First-principles data

At the DFT (r2SCAN) level, a Ga atom (with a share of the trapped electrons; neighbours O at 1.87, 1.89 and 1.91 Å; nearest metal In at 2.74 Å; 1.62 Å from the defect) at an O vacancy (charge 0; the missing O was bonded to 1 In and 2 Ga; nearest metals Ga at 1.6 Å, Ga at 2.1 Å, In at 2.2 Å, Ga at 3.0 Å and Ga at 3.3 Å) in amorphous In-Ga mixed oxide with a molar In-to-Ga ratio of 1:5 (remark: not checked against measurements; a learned potential made the glass; with the core hole its sign may differ) shows an initial-state Ga 1s binding-energy shift (relative to its element's mean in the defect-free film) of 0.27 eV and an initial-state Ga 1s binding-energy shift (relative to the same atom without the defect) of 0.16 eV. According to DFT (r2SCAN), a Ga atom (bonded to 5 O; to 4 O without the defect; 3.73 Å from the defect) at an O vacancy holding one H (charge -1; as H on metal; the missing O was bonded to 3 Ga; nearest metals Ga at 1.6 Å, Ga at 1.9 Å, Ga at 2.1 Å, Ga at 3.2 Å and Ga at 3.4 Å) in Ga2O3 with an amorphous structure (remark: not checked against measurements; a learned potential made the glass; metals trap two of the electrons; without the cell's charged background, about 0.2 eV higher per unit of positive charge; with the core hole its sign may differ) has an initial-state Ga 1s binding-energy shift (relative to its element's mean in the defect-free film) of -0.07 eV and an initial-state Ga 1s binding-energy shift (relative to the same atom without the defect) of -0.21 eV. At the DFT (r2SCAN) level, a Ga atom (neighbours O at 1.89, 1.91, 1.94 and 2.01 Å; H at 1.64 Å; nearest metal Zn at 2.91 Å; 1.64 Å from the defect) at an O vacancy holding one H (charge -1; as H on metal; the missing O was bonded to 3 Ga; nearest metals Ga at 1.5 Å, Ga at 2.0 Å, Zn at 2.7 Å, Ga at 2.8 Å and Zn at 3.4 Å) in amorphous Ga-Zn mixed oxide with a molar Ga-to-Zn ratio of 2:1 (remark: not checked against measurements; a learned potential made the glass; metals trap two of the electrons; without the cell's charged background, about 0.2 eV higher per unit of positive charge; with the core hole its sign may differ) shows an initial-state Ga 1s binding-energy shift (relative to its element's mean in the defect-free film) of -0.10 eV and an initial-state Ga 1s binding-energy shift (relative to the same atom without the defect) of 0.09 eV. According to DFT (r2SCAN), a Ga atom (neighbours O at 1.87, 1.87 and 1.87 Å; H at 1.53 Å; nearest metal Zn at 3.02 Å; 1.53 Å from the defect) at an O vacancy with one H 4.6 Å away (charge +1; as H on metal; the missing O was bonded to 1 In and 3 Zn; the metals nearest to the vacant site are Zn at 1.9 Å, Zn at 2.3 Å, In at 2.6 Å, Zn at 2.9 Å and Ga at 3.2 Å) in a-InGaZnO4 cooled at a rate of 270 × 10¹² K/s (remark: not checked against measurements; a learned potential made the glass; includes a lasting rearrangement of the glass; without the cell's charged background, about 0.2 eV higher per unit of positive charge; with the core hole its sign may differ) has an initial-state Ga 1s binding-energy shift (relative to its element's mean in the defect-free film) of -0.63 eV and an initial-state Ga 1s binding-energy shift (relative to the same atom without the defect) of -1.00 eV. At the DFT (r2SCAN) level, a Ga atom (bonded to 4 O; 3.93 Å from the defect) at interstitial H (charge -1; as H on metal; nearest metals Ga at 1.8 Å, In at 2.0 Å, In at 2.1 Å, Ga at 3.0 Å and Ga at 3.6 Å) in amorphous In-Ga mixed oxide with a molar In-to-Ga ratio of 1:2 (remark: not checked against measurements; a learned potential made the glass; usually not the lowest form at this charge; without the cell's charged background, about 0.2 eV higher per unit of positive charge; with the core hole its sign may differ) shows an initial-state Ga 1s binding-energy shift (relative to its element's mean in the defect-free film) of 0.19 eV and an initial-state Ga 1s binding-energy shift (relative to the same atom without the defect) of -0.01 eV. According to DFT (r2SCAN), a Ga atom (bonded to 4 O; 3.76 Å from the defect) at interstitial H (charge +1; as a hydroxyl; nearest metals Ga at 2.5 Å, Ga at 2.5 Å, Ga at 2.8 Å, Zn at 3.1 Å and Zn at 3.3 Å) in amorphous Ga-Zn oxide (Ga:Zn = 5:1) (remark: not checked against measurements; a learned potential made the glass; without the cell's charged background, about 0.2 eV higher per unit of positive charge; with the core hole its sign may differ) has an initial-state Ga 1s binding-energy shift (relative to its element's mean in the defect-free film) of -0.12 eV and an initial-state Ga 1s binding-energy shift (relative to the same atom without the defect) of 0.07 eV. At the DFT (r2SCAN) level, a Ga atom (bonded to 4 O; 2.91 Å from the defect) at an O vacancy holding one H (charge -1; as H on metal; the missing O was bonded to 1 In and 2 Ga; nearest metals Ga at 1.7 Å, In at 1.8 Å, Ga at 2.1 Å, Ga at 3.0 Å and Ga at 3.5 Å) in a-In–Ga–Zn–O with cation ratio In:Ga:Zn = 2:3:1 (remark: not checked against measurements; a learned potential made the glass; the structure isn't a minimum in HSE06; metals trap two of the electrons, and in HSE06 such forms are almost never as stable as charge +1; includes a lasting rearrangement of the glass; without the cell's charged background, about 0.2 eV higher per unit of positive charge; with the core hole its sign may differ) shows an initial-state Ga 1s binding-energy shift (relative to its element's mean in the defect-free film) of -0.16 eV and an initial-state Ga 1s binding-energy shift (relative to the same atom without the defect) of 0.22 eV. At the DFT (r2SCAN) level, a Ga atom (with a share of the trapped electrons; neighbours O at 1.94, 1.94 and 1.96 Å; nearest metal Zn at 2.41 Å; 3.87 Å from the defect) at interstitial H (charge -1; as a hydroxyl; nearest metals Zn at 2.4 Å, Ga at 2.5 Å, Ga at 2.6 Å, Zn at 2.6 Å and Ga at 2.9 Å) in amorphous Ga-Zn oxide (Ga:Zn = 1:1) (remark: not checked against measurements; a learned potential made the glass; metals trap two of the electrons; without the cell's charged background, about 0.2 eV higher per unit of positive charge; with the core hole its sign may differ) shows an initial-state Ga 1s binding-energy shift (relative to its element's mean in the defect-free film) of 0.04 eV and an initial-state Ga 1s binding-energy shift (relative to the same atom without the defect) of -0.16 eV. At the DFT (r2SCAN) level, a Ga atom (bonded to 4 O; 3.24 Å from the defect) at interstitial H (charge -1; as a hydroxyl; nearest metals Ga at 2.5 Å, Ga at 2.5 Å, Ga at 2.7 Å, Ga at 2.9 Å and Zn at 2.9 Å) in a-In–Ga–Zn–O with cation ratio In:Ga:Zn = 1:4:1 (remark: not checked against measurements; a learned potential made the glass; metals trap two of the electrons, and in HSE06 such forms are almost never as stable as charge +1; includes a lasting rearrangement of the glass; without the cell's charged background, about 0.2 eV higher per unit of positive charge; with the core hole its sign may differ) shows an initial-state Ga 1s binding-energy shift (relative to its element's mean in the defect-free film) of -0.20 eV and an initial-state Ga 1s binding-energy shift (relative to the same atom without the defect) of -0.45 eV. At the DFT (r2SCAN) level, a Ga atom (bonded to 5 O; 3.24 Å from the defect) at interstitial H (charge +1; as a hydroxyl; nearest metals Ga at 2.4 Å, Ga at 2.6 Å, Ga at 2.6 Å, In at 2.6 Å and In at 2.9 Å) in a-In–Ga–Zn–O with cation ratio In:Ga:Zn = 3:2:1 (remark: not checked against measurements; a learned potential made the glass; without the cell's charged background, about 0.2 eV higher per unit of positive charge; with the core hole its sign may differ) shows an initial-state Ga 1s binding-energy shift (relative to its element's mean in the defect-free film) of 0.17 eV and an initial-state Ga 1s binding-energy shift (relative to the same atom without the defect) of 0.15 eV. According to DFT (r2SCAN), a Ga atom (bonded to 4 O; 3.24 Å from the defect) at an O vacancy holding two H (charge 0; as two H on metals; the missing O was bonded to 1 In, 1 Ga and 1 Zn; nearest metals Zn at 1.8 Å, Ga at 2.1 Å, In at 2.6 Å, Ga at 3.1 Å and Ga at 3.2 Å) in amorphous In-Ga-Zn oxide (In:Ga:Zn = 1:2:1) (remark: not checked against measurements; a learned potential made the glass; with the core hole its sign may differ) has an initial-state Ga 1s binding-energy shift (relative to its element's mean in the defect-free film) of -0.05 eV and an initial-state Ga 1s binding-energy shift (relative to the same atom without the defect) of -0.05 eV. At the DFT (r2SCAN) level, a Ga atom (bonded to 4 O; 3.88 Å from the defect) at interstitial H (charge +1; as a hydroxyl; nearest metals Zn at 2.5 Å, In at 2.7 Å, Zn at 2.7 Å, In at 2.8 Å and In at 3.5 Å) in a-In–Ga–Zn–O with cation ratio In:Ga:Zn = 2:1:2 (remark: not checked against measurements; a learned potential made the glass; includes a lasting rearrangement of the glass; without the cell's charged background, about 0.2 eV higher per unit of positive charge; with the core hole its sign may differ) shows an initial-state Ga 1s binding-energy shift (relative to its element's mean in the defect-free film) of -0.15 eV and an initial-state Ga 1s binding-energy shift (relative to the same atom without the defect) of -0.06 eV. At the DFT (r2SCAN) level, a Ga atom (neighbours O at 1.89, 1.93, 1.97, 2.01 and 2.04 Å; nearest metal In at 3.01 Å) in amorphous In-Ga mixed oxide with a molar In-to-Ga ratio of 1:1 (melt-quench model no. 7, without defects) (remark: not checked against measurements; a learned potential made the glass) shows an initial-state Ga 1s binding-energy shift (relative to its element's mean in the defect-free film) of -0.02 eV. At the DFT (r2SCAN) level, a Ga atom (bonded to 4 O; 3.50 Å from the defect) at an O vacancy holding one H (charge -1; as H on metal; the missing O was bonded to 1 Ga and 3 Zn; nearest metals Ga at 1.8 Å, Zn at 1.9 Å, Zn at 2.5 Å, Zn at 2.9 Å and Zn at 3.3 Å) in a-In–Ga–Zn–O with cation ratio In:Ga:Zn = 2:1:3 (remark: not checked against measurements; a learned potential made the glass; it may ionize in a larger cell; metals trap two of the electrons, and in HSE06 such forms are almost never as stable as charge +1; without the cell's charged background, about 0.2 eV higher per unit of positive charge; with the core hole its sign may differ) shows an initial-state Ga 1s binding-energy shift (relative to its element's mean in the defect-free film) of -0.26 eV and an initial-state Ga 1s binding-energy shift (relative to the same atom without the defect) of -0.06 eV. According to DFT (r2SCAN), a Ga atom (bonded to 4 O; 3.84 Å from the defect) at interstitial H (charge +1; as a hydroxyl; nearest metals Zn at 2.5 Å, Zn at 2.6 Å, Zn at 2.6 Å, Zn at 2.7 Å and Zn at 2.7 Å) in amorphous Ga-Zn oxide (Ga:Zn = 1:5) (remark: not checked against measurements; a learned potential made the glass; includes a lasting rearrangement of the glass; without the cell's charged background, about 0.2 eV higher per unit of positive charge; with the core hole its sign may differ) has an initial-state Ga 1s binding-energy shift (relative to its element's mean in the defect-free film) of -0.21 eV and an initial-state Ga 1s binding-energy shift (relative to the same atom without the defect) of 0.02 eV.